Computed values

amorphous In-Ga oxide (In:Ga = 3:1), O atom (bonded to 3 In and 1 Ga at 1.89 to 2.24 Å), defect-free, quenched sample 8 by LAK on r2SCAN geometries (remark: such values missed their lab check; a learned potential made the glass) → quadrupole coupling C_Q of ¹⁷O 1.71 MHz